First-principles data

DD-RSH-CAM run on ordered Mg₀.₅Zn₀.₅Se (P4̄m2), substitutional tungsten on the magnesium site, ordered phase of the alloy finished: distance from the W atom to its nearest neighbour, Se (charge 0) = 2.53 Å, displacement of the W atom from the lattice site (charge 0) = 0.26 Å, distance from the W atom to its nearest neighbour, Se (charge -1) = 2.53 Å, displacement of the W atom from the lattice site (charge -1) = 0.56 Å